DFT results

DFT (PBE) gives BiAgK2 [Cmcm, no. 63] a hole mass (harmonic mean over directions) of 1.279 m_e.